Simulation summary

With SOGGA, we obtain for In3 Pt2 [P-3m1] an electronic DOS in a window of about ±0.2 eV centered on the Fermi energy of 0.251 states/eV per atom.
With LDA, we obtain for Br2 Cl1 Cs3 [P-3m1] a bulk elastic modulus of 18 GPa.
With PET-MAD-S 1.6 (machine-learned potential), we obtain for Ge1 Si5 Ti3 [C2] a formation energy from the elements of -0.5 eV atom⁻¹.
Calculations on RbGaHf2O6 [P4/mmm] (+4.5% biaxial strain in the (110) plane) with HSE06@PBE yield a calculated E_gap of 3.0 eV.